Computed values

## Sr2CaPbO (No. 123)
DFT (PBEsol) results
remark: doubtful: the cell and its end members may not have kept one structure
formation energy referenced to the Pm-3m phases of Sr3PbO and Ca3PbO: 18.75 meV per atom